First-principles data

YScAlN3 [Pm] by MACE-MPA-0 (machine-learned potential) (remark: without LO-TO splitting) -> highest optical phonon frequency at Γ 635 cm-1
Rb5Cl4I [P4/mmm] by PET-MAD-S 1.6 (machine-learned potential) (remark: without LO-TO splitting) -> highest optical phonon frequency at Γ 167 cm-1